BaSrO2 in R-3m, Ba vacancy by r2SCAN with HSE06 band edges => photoluminescence linewidth at 300 K for recombination of a conduction-band electron with the defect in charge state -1 0.52 eV
Mg2SeS in R-3m, Al on Mg's site by r2SCAN with HSE06 band edges => 300 K emission peak width (FWHM) for capture of a VBM hole by the 0 charge state 0.44 eV
SrGeTeO$_6$ in P312, Cr on the Te site ($\mathrm{Cr_{Te}}$) by r2SCAN with HSE06 band edges (remark: further charges may be stable) => 300 K emission peak width (FWHM) for capture of a VBM hole by the -1 charge state 0.60 eV
rock-salt strontium telluride in Fm$\bar{3}$m, Te self-interstitial ($\mathrm{Te_{i}}$) by r2SCAN+rVV10 with HSE06 band edges => photoluminescence linewidth at 300 K for recombination of a conduction-band electron with the defect in charge state +1 0.28 eV